DFT results

* Li2 O11 V4 [C2/m, #12]: SevenNet-0+D3(BJ) (machine-learned potential) cell volume per atom 11.3 Å³/atom
* WSTe [R3m], R3m order with 55% unlike pairs: MACE-MPA-0+D3(BJ) (machine-learned potential) cell volume per atom 21.7 Å³/atom
* Ba2PtCdC6 [Fm-3m]: DFT (LDA) (remark: doubtful: it includes the strain energy of another functional's geometry) formation enthalpy 2.00 eV per atom
* Ti2P4S [P-6m2]: PET-OMAD-S (machine-learned potential) lowest zone-center optical phonon frequency (negative if imaginary) -224.9 cm-1
* La2 O6 Ti1 V1 [Fm-3m, #225]: DFT-PBEsol electronic density of states near the Fermi level (within about 0.2 eV) 0.416 states/eV per atom, near-E_F spin polarization 24.26 %, maximum site-projected spin moment 0.918 μB
* Hf1 O9 Sr3 Zr2 [P-3m1, #164]: PW91 CBM effective mass 0.50 mₑ
* Ni1 Si2 Ti1 [P4/mmm, #123], -1% biaxial strain in the (001) plane: PET-OMat-S (machine-learned potential) cell volume per atom 12.7 Å³/atom
* Ga1 S1 Se1 Tl1, two-dimensional structure: DFT-HSE06 (remark: doubtful) ionization potential (IP) 7.21 eV
* Fe2PtNi [Pmmm], on the lattice of Fe2PtPd: PW91 electronic density of states near the Fermi level (within about 0.2 eV) 0.700 states/eV per atom, Fermi-surface average of v_F 4.103 10⁵ m/s, near-E_F spin polarization -54.80 %, maximum site-projected spin moment 2.905 μB
* Cs2Au2I3Cl3 [Fmm2], +2.4% uniaxial strain along [001], other dimensions held: DFT-PBE average distance from each atom to its closest neighbor 2.792 Å, shortest bond length from Au to its first coordination sphere 2.318 Å, d_max from Au to its first coordination shell 2.718 Å
* Ga2Al2SiO8 [Cm], +1.5% biaxial strain in the (001) plane: DFT-PBEsol cell volume per atom 10.3 Å³/atom
* Sb2B3N5 [R3m], +2% uniaxial strain along [0001]: DFT-PBEsol electronic density of states near the Fermi level (within about 0.2 eV) 0.309 states/eV per atom, strain-induced change in total energy 3.105 meV/atom, σ (uniaxial, tension positive) 4.333 GPa